Formula, Space group, Method, net spin moment [Bohr magnetons per atom]
CGe₃Re₂Ta₃, "P6₃/mcm, No. 193", DFT-r2SCAN, 0.00
double perovskite Ba₂CdO₆W, -, PBE0, 0.00
Ta3NbO8, C2, DFT-r2SCAN, 0.00
Ba₂BeP₂, "Ibam, No. 72", DFT-r2SCAN, 0.00